Calculated properties

the gas-phase protolysis B(CH3)3 + CH3SH → B(CH3)2(SCH3) + CH4 / CCSD(T)//ωB97X-D3(BJ) (remark: the same calculation in ωB97M-V missed its lab check on activation energies) / enthalpy of activation at 298 K (singlet pathway, from separated reactants) 85.6 kJ mol⁻¹
gas-phase proton-transfer reaction SiH3N(CH3)2 + CH3CH2OH → SiH3OCH2CH3 + HN(CH3)2 / CCSD(T)//ωB97X-D3(BJ) (remark: the same calculation in ωB97M-V missed its lab check on activation energies) / enthalpy of activation at 298 K (singlet pathway, from separated reactants) 54.0 kJ mol⁻¹